First-principles data

## ZnO(10-10) (wurtzite), fluorinated, 11.9 F per square nanometre, surface Zn atom (bonded to 2 O and 2 F, and to Cl of the adsorbate; 2.6 Å below the adsorbate-free surface's top heavy atom) beside reacted TiCl4 (split into Cl3Ti (on F, O and Zn) and Cl (on Zn)), at a coverage of 0.75/nm²
HSE06 ΔSCF on r²SCAN+rVV10 geometries results
remark: its lab check passed, but had no case like this; the surface is metastable, as it has a lower form; its calibration, in a metal, may not carry over; other products may be lower
Zn 2p3/2 core-level binding energy (CLBE, from the surface's pre-adsorption vacuum level, aligned to one measured peak): 1028.98 eV